Calculated properties

[r2SCAN+rVV10] Na5EuTaAs4 (Cc): spin splitting between the valence band edges = 1.03 eV, spin splitting between the conduction band edges = 0.27 eV
[r2SCAN+U] Br6Cs4Pu (Cmce): spin splitting between the valence band edges = 4.26 eV, spin splitting between the conduction band edges = 0.12 eV